DFT results

With r2SCAN, we obtain for LiTcGa₂ (Fm3̄m) a mean atomic volume of 13.8 Å³/atom.